Simulation summary

Crystal  Space group  Case  Functional  Remark  Work function [eV]
AuAl2  -  (311) film, about 13 Å thick, with In for the outermost Al  HSE06  -  4.50
LaTiIr2Ga  I-4m2  (100) surface plane, 6.1 Å film  optB88-vdW  -  3.44
Sc3SiSe2  C2/c  (010) surface plane, 5.7 Å film  PBEsol  -  3.94
Sr2CoOsO6  I4/m  (100) surface, 11.0 Å film  SOGGA  doubtful  4.55
FeCoPt  I4mm  (110) surface, 3.8 Å film  HSE06  doubtful: the cells may be in different spin or electronic states, so their differences needn't come from the stated change  4.56
AgInZrTe3  P21/m  (010) surface plane, 6.1 Å film  mBEEF  -  5.02
MnAg3Se4  I-42m  (100) surface plane, 14.6 Å film  HSE06  doubtful: this k-mesh is coarse for a metal  5.89
RhPd2Cu5  I4/mmm  (100) surface plane, 9.5 Å film  LDA  -  5.22